Simulation summary

## AlN4Ti3 [R-3m]
PBEsol results
formation enthalpy: -1.7 eV atom⁻¹